First-principles data

the reaction GeH₃I(g) + e⁻ → GeH₂I⁺(g) + H(g) + 2e⁻ was studied in PBE0-D3(BJ)//ωB97X-D3(BJ) (remark: not checked against measurements), where its 0 K thermochemical threshold energy equals 11.01 eV.
the reaction Ru(C₂H₅)* + O* → Ru(CH₃CH)* + OH* on the Ru(10-11) surface was studied in RPBE//rev-vdW-DF2 (remark: this method puts whole depositions too far uphill), where its reaction energy E_rxn, non-interacting separate adsorbates equals 0.83 eV.
Pca21-phase HfO₂ doped with 3.12% La and 3.12% Al (cation-site basis) and containing 1.56% compensating O vacancies (O-site basis) (zero stress, single Hf₃₀LaAlO₆₃ SQS, single domain, axis 1 ∥ long axis, axis 3 ∥ P (fluorite reference)) was studied in GGA-PBEsol (remark: not checked against measurements), where its piezoelectric strain constant d33 equals -2.8 pm/V, its piezoelectric strain constant d31 equals -2.1 pm/V, its piezoelectric strain constant d32 equals -2.6 pm/V, its piezoelectric strain constant d15 equals -2.4 pm/V, its piezoelectric strain constant d24 equals 6.0 pm/V and its effective thin-film piezoelectric constant d33,f, clamped in plane, along c equals -4.30 pm/V.
Within B3LYP-D4/C-PCM, the first transition state in the aqueous cleavage of the Si-Si bond of SiH2(OH)-SiH2BH3⁻ (a cluster model of boron-doped silicon) by OH⁻ (3 further explicit waters, etchant at 1 mol/L, associative path; at this point: Si-O forms and H transfer) (remark: continuum solvation is poor at so high a charge) is found to have an internuclear distance of the scissile Si–Si bond to the leaving group of 2.352 Å, a modulus of the imaginary frequency ωi of 852 cm-1, a Si···O distance for the bond being formed of 2.766 Å and an angle between the forming bond and the leaving-group bond of 84 °.